First-principles data

amorphous HfO2 surface with F at an areal density of 6.7 atoms/nm², O atom (bonded to C; one of 5 alike) of intact adsorbed Mo(CO)6, coverage 0.84 per nm² / PBEsol ΔSCF on r2SCAN+rVV10 geometries (remark: its lab check passed, but had no case like this; one small patch, and a learned potential made the glass; the surface is metastable, as it has a lower form) / BE(O 1s) relative to E_vac of the surface prior to adsorption (single-line experimental calibration): 539.76 eV / O 1s BE shift from the substrate signal: 3.98 eV